Computed values

HSE06 run on ZnScGaO4 (space group P2/m) finished: theoretical minimum direct band gap = 4.34 eV
HSE06 run on rhombohedral KNbO₃ finished: theoretical E_gap = 3.90 eV
r2SCAN run on BaAg₂TiS₄ (space group No. 23), elements: metals finished: lowest E_f (antisite pair) = 1.01 eV
r2SCAN run on ThCu₄Cd (space group No. 216) finished: ρ_calc = 10.24 g/cc, energy relative to the most stable decomposition products = 4 meV per atom, cohesion energy = 3.93 eV atom⁻¹, density of states at the Fermi energy = 0.09 per eV per atom
r2SCAN run on BaSrSmAgO₅ (space group No. 26) finished: ρ_calc = 6.79 g/cc, energy relative to the most stable decomposition products = -12 meV per atom
r2SCAN run on (102)-oriented ZrP₂ surface (space group No. 62) finished: specific surface energy = 1.20 J/m2
HSE06 run on Zn7Sn(SH)8Cl8 (space group P1) finished: theoretical E_gap = 4.22 eV
r2SCAN run on LaHfO₃F (space group No. 7) finished: volume = 14.4 Å3/atom
r2SCAN run on SrCuZnGaS₄ (space group No. 9) finished: shear modulus = 30 GPa, modulus of elasticity in tension = 76 GPa
r2SCAN run on Zr₃SnO₈ (space group No. 35) finished: ρ_calc = 6.32 g/cc, cohesion energy = 6.81 eV atom⁻¹
r2SCAN+rVV10 run on Cs₂TlUCl₆ (space group No. 14) finished: ρ_calc = 4.26 g/cc, energy relative to the most stable decomposition products = 25 meV per atom, cohesion energy = 3.90 eV atom⁻¹
r2SCAN run on NaRh₅P₃ (space group No. 129) finished: net spin moment = 0.00 Bohr magnetons per atom
r2SCAN run on (010)-oriented Ni₁₃Pd₂ surface (space group No. 2) finished: specific surface energy = 2.10 J/m2
r2SCAN run on BaIrO₄ (space group No. 2) finished: bulk modulus K = 66 GPa
r2SCAN run on BaCuSi (space group No. 62) finished: volume = 26.4 Å3/atom
r2SCAN run on Ga₃Al₅O₁₂ (space group No. 12) finished: heat of formation = -2.83 eV atom⁻¹